DFT results

bare Cu(111) slab, surface Cu atom (bonded to 9 Cu, and to C and Fe of the adsorbate; level with the adsorbate-free surface's top heavy atom; one of 2 alike) beside reacted Fe(CO)5 (split into C4FeO4 (on Cu) and CO (on Cu)), coverage 1.14 per nm² by r2SCAN+rVV10 (remark: other products may be lower) → shortest bond length Cu-Cu 2.50 Å, longest bond length Cu-Cu 2.59 Å, bond length Cu-C (to the adsorbate) 2.11 Å, bond length Cu-Fe (to the adsorbate) 2.49 Å